Computed values

Within HSE06, Cd₃ZnS₂Se₂ in P3m1, trigonal is found to have a calculated E_gap of 1.78 eV.

YFI₂ in P6₃/mmc, hexagonal (+3% equibiaxial strain in (11-20), other strain components zero) was studied in r2SCAN+D3(BJ), where its energy relative to the unstrained structure equals 8.585 meV/atom and its half-trace of the in-plane stress tensor (compression negative) equals 1.446 GPa.